Calculated properties

| formula | symmetry | system | method | remark | result |
|---|---|---|---|---|---|
| tetragonal SrTiO3 | I4/mcm | F on O's site next to Mg on Ti's site, charge 0, spin 1/2, on the O site with 4 Sr and 2 Ti at a mean 2.49 Å, about C1 symmetry, nucleus: Mg with 5 O at 1.99 to 2.04 Å and 1 F at 2.02 Å, part of the defect, 2.04 Å from the atom with the most spin | r2SCAN on HSE06 geometries | this charge is never the stable one; some of the distortion may be the host's own | C_Q(²⁵Mg) 4.28 MHz; integrated spin magnetization in the atom's Voronoi volume -0.004 electrons |
| cubic yttrium oxide | Ia-3 | Fe_Y center, 6-fold O-coordinated Y site, mean distance 2.28 Å, total magnetic moment 3 μB for q = +2 and 4 μB for q = +1 | hybrid DFT (HSE06) | such energies were too low in their lab check | E_em for electron capture at q = +2 (vertical, if radiative) 3.77 eV |
| β-gallium oxide | - | Sb_Ga center, charge +1, spin 1/2, on the Ga site with 6 O at a mean 2.00 Å, about Cs symmetry, nucleus: O with 2 Ga at 1.85 Å and 1 Sb at 2.07 Å, 2.07 Å from the atom with the most spin | hybrid DFT (HSE06) | this charge is never the stable one | isotropic part of the ¹⁷O hyperfine tensor -159 MHz; anisotropic part b of the ¹⁷O hyperfine interaction (A∥ = a_iso + 2b) -14.1 MHz; C_Q(¹⁷O) 6.84 MHz; asymmetry parameter of the electric-field-gradient (EFG) tensor 0.19; integrated spin magnetization in the atom's Voronoi volume 0.098 electrons; N_s↑ − N_s↓ in the atom's PAW sphere 0.017 electrons |
| low-density amorphous InGaZnO4 (5.53 g/cm³) | - | O atom (of a hydroxyl; neighbours Ga at 1.95 Å (which has 4 O), Zn at 1.98 Å (4 O); H at 1.002 Å; 1.0 Å from the defect) at interstitial H (charge +1; as a hydroxyl; nearest metals Ga at 2.3 Å, Zn at 2.3 Å, Zn at 2.7 Å, Ga at 2.8 Å and In at 3.0 Å) | HSE06 on r2SCAN geometries | such values missed their lab check; a learned potential made the glass | C_Q(¹⁷O) 6.63 MHz; EFG tensor asymmetry 0.20 |
| entrance-channel complex of the gas-phase Ti(CH3)Cl3 + SiCl3 → Ti(CH3)Cl2 + SiCl4 abstraction | - | 2S+1 = 2 | PBE0-D3(BJ)//ωB97X-D3(BJ) | not checked against measurements | enthalpy change from the free reactants at 298 K -24.4 kJ mol⁻¹ |
| non-crystalline In–Ga–Zn oxide with [In]:[Ga]:[Zn] = 3:1:2 | - | Ga atom (bonded to 4 O; 3.65 Å from the defect) at an O vacancy holding two H (charge 0; as two H on metals; the missing O was bonded to 1 In and 2 Zn; nearest metals Zn at 2.0 Å, In at 2.0 Å, Zn at 2.3 Å, In at 3.2 Å and Ga at 3.5 Å) | DFT (r2SCAN) | not checked against measurements; a learned potential made the glass; with the core hole its sign may differ | Ga 1s XPS binding energy shift (initial-state approximation) referenced to the mean of all Ga sites in the defect-free film 0.06 eV; ΔE_B(Ga 1s, initial state) with respect to the same site in the defect-free cell -0.06 eV |
| GeSe2 glass | - | reaction Ge-Se + HCl → Ge-Cl + H-Se of one molecule with one Ge-Se bond, 3 typical bonds, averaged | r2SCAN on r2SCAN+rVV10 geometries | barely checked against measurements; a learned potential made the glass; probably about 0.2 eV too low, to judge by coupled cluster on molecules | TS energy (relative to the isolated molecule and bare glass) 1.28 eV; activation energy relative to the molecule's lowest-energy state next to the bond 0.91 eV |
| α-Al2O3 | R-3c | C on Al's site, charge -1, no free-carrier scattering, averaged over directions | r2SCAN + T-matrix and Boltzmann transport | this method missed its lab check on dopants that give free carriers; the defect's scattering is probably a little low | defect density required to reduce the lattice thermal conductivity by 10% at 300 K 3e+19 cm⁻³; defect density required to reduce the lattice thermal conductivity by 50% at 300 K 5.1e+20 cm⁻³ |
| elementary step Hf(NH3)Br* → HfBr* + NH3* on HfN(100) with mixed Hf/N termination | - | - | RPBE//rev-vdW-DF2 | - | activation energy from the adsorbed reactant 0.94 eV |
| the reaction MoO2Br2* → MoO2Br* + Br* on Si-terminated tetragonal MoSi2(112) precovered with 12.1 O per nm² | - | 1.24 nm² cell | harmonic transition-state theory on r2SCAN+rVV10//rev-vdW-DF2 | the same calculation in rev-vdW-DF2 missed its lab check on clean surfaces' barriers; the surface itself rearranges; the layer rearranges into a higher form than its reference, and a lower one may exist; the layer has a lower arrangement that the search missed; may include a further rebuilding of the surface | log10 of the backward rate constant in site⁻¹ s⁻¹ at 300 °C and unit coverages -7.5 |
| ordinary Zr-O bond near the o-phase Hf0.5Zr0.5O2(100)/a-SiO2 interface | - | 0.6 Å into the orthorhombic Hf0.5Zr0.5O2 from interface 1, total charge 0, reaction: Zr-O + H2 → Zr-H + H-O | RPBE | one path at one site in one model; not checked against measurements | forward reaction barrier 1.70 eV; reverse energy barrier 0.77 eV; total-energy change from initial to final state 0.93 eV |
| hafnium disilicide (HfSi2) | Cmcm | freestanding 1.18 nm (110) film, 20-layer slab, Si-terminated on both sides, outermost Si–Si interlayer spacing 0.38 Å before relaxation | PBEsol on rescaled r2SCAN geometries | not checked against measurements | formation energy per atom relative to the bulk compound at 0 K (chemical potential of excess atoms taken from silicon in the diamond structure) 0.293 eV/atom; excess energy normalized by nominal surface area (T = 0 K, extra atoms referred to diamond-phase Si) 1.74 J/m² |
| Ba,Ta-codoped polar orthorhombic ZrO2 (Pca2₁) with 6.25% Ba and 12.5% Ta on the cation sites | - | 0 GPa, Zr26Ta4Ba2O64 quasirandom supercell, single configuration | r2SCAN+rVV10 | - | cell volume per cation 34.49 Å3; mean polar off-site displacement of the anion sublattice from fluorite 0.299 Å |
| NH2 adsorbed on Ru(10-15) precovered with 1.2 chd per nm² | - | 1.69 nm² cell, chd: 1,3-cyclohexadiene | RPBE//rev-vdW-DF2 | the same calculation in rev-vdW-DF2 missed its lab check on clean surfaces; the clean surface's cell may differ in width | ΔE_ads relative to the clean surface (positive = weaker adsorption) 0.20 eV |
| atomic N adsorbed on GaN(0001), with three Cl for every four top Ga atoms | - | coverage 0.95 per nm², reacted: NCl (with Cl from the surface, on Ga) | ωB97M-V//r2SCAN+rVV10 | not checked against measurements; the slab has an unscreened polarization field; other products may be lower | reaction energy for chemisorption from the gas, with reaction at the surface (negative = exothermic) -1.59 eV |
| AlN(10-10), with one OH on each top Al and one H on each top N | - | band of the Al-O stretch of O bonded to Al and Hf (mixed with the Hf-O stretch of O bonded to Al and Hf; one mode per cell) at the reacting site after the step O-H* + HfCl4 → O-HfCl3* + HCl, 0.9 nm² cell | r2SCAN+rVV10 | the product may have lower forms | harmonic frequency ω 931 cm⁻¹; harmonic wavenumber after deuteration (H → D) 935 cm⁻¹ |
| gaseous Ni(SiClF2)Cl | - | - | ωB97M-V//ωB97X-D3(BJ) | - | triplet energy relative to the singlet state 15.3 kJ mol⁻¹ |
| YAl3N4 | Cm | Rh_Y center, ordered alloy | DD-RSH-CAM | less sure for a partly filled d or f shell | transition level ε(2+/+) measured from the VBM 1.13 eV; transition level ε(2+/+) measured down from the CBM 3.13 eV; transition level ε(+/0) measured from the VBM 1.96 eV; transition level ε(+/0) measured down from the CBM 2.30 eV; transition level ε(0/−) measured from the VBM 2.58 eV; transition level ε(0/−) measured down from the CBM 1.68 eV |
| distorted form of the adsorbate-free c-TaN(100) surface | - | surface Ta atom (bonded to 5 N, and to O of the adsorbate; 0.6 Å below the adsorbate-free surface's top heavy atom) beside intact adsorbed AlMe2(OiPr), adsorbed at an areal density of 0.65/nm² | r2SCAN+rVV10 | the thin slab distorts; the surface is metastable, as it has a lower form | min. Ta-N bond distance 2.24 Å; d_max(Ta–N) 2.35 Å; tantalum–oxygen bond distance to the adsorbate 2.14 Å |
| fluorinated (-111) facet of m-HfO2 (θ_F = 18.3 nm⁻²) | - | surface Hf atom (bonded to 5 F and 2 O, and to C of the adsorbate; 0.8 Å below the adsorbate-free surface's top heavy atom) beside intact adsorbed MgCp2, adsorbed at an areal density of 0.76/nm² | HSE06 ΔSCF on r2SCAN+rVV10 geometries | its lab check passed, but had no case like this; the surface is metastable, as it has a lower form; partly dissociated, with a bond stretched by over 18%; a bond of the surface opens; less sure, as electrons probably drifted into a level that the hole pulls down; less sure for a transition metal in a compound | hafnium 4f7/2 core-electron binding energy shift (ΔCEBE) from the same level in the substrate 1.47 eV |
| 4H-silicon carbide | - | N_C-V_C associate, at the h site of C and the k site of C, spin moment 1 μB in charge state 0 and 0 μB in charge state -1 | hybrid DFT (HSE06) | such barriers missed their lab check, and real ones can be far lower | classical electron-capture energy barrier from the crossing of the configuration-coordinate curves, initial charge 0 0.15 eV; non-radiative electron-capture barrier by Marcus theory, starting from charge state 0 0.15 eV; Marcus activation energy for hole capture by the defect in charge state -1 1.32 eV |
| reaction SiI* + H* → HI* + Si* on Si-terminated TaSi2(10-12) precovered with 7.9 Si per nm² | - | 1.53 nm² of surface per periodic cell | optB88-vdW//rev-vdW-DF2 | the same calculation in rev-vdW-DF2 missed its lab check on clean surfaces' barriers; the surface itself rearranges; the top lies below the separated reactants or products | energy barrier measured from the isolated adsorbed reactants 1.04 eV |
| Al(CH3CH(CH2)CH3)2I adsorbed on Al/Cu-terminated θ-CuAl2(101) | - | - | rev-vdW-DF2 | some starts fell apart, so it may be short-lived | aluminum–iodine bond length in the adsorbate 2.85 Å |
| regular bond between Si and O near the interface of HfO2/SiO2/Si(110) | - | 1.0 Å into the amorphous SiO2 from interface 1, the upper (110) face of Si against SiO2, total charge 0, reaction: among the atoms of Si-O + H2, a step that breaks H-H and forms O-H and Si-H | RPBE + transition-state theory with a kT/h prefactor | one path at one site in one model; a more direct path may be much lower; may include a change elsewhere in the stack; the reactants have a lower arrangement; not checked against measurements | log10 of the ZPE-corrected forward rate constant in s⁻¹ at 125 °C -1.4; log10 of the ZPE-corrected forward rate constant in s⁻¹ at 400 °C 4.7 |